Calculations on MgCdIn4O8 in F-43m with HSE06 hybrid DFT (remark: doubtful: it includes the strain energy of another functional's geometry) yield a CdIn2O4–MgIn2O4 mixing energy (Fd-3m endmembers as reference) of 10.69 meV/atom.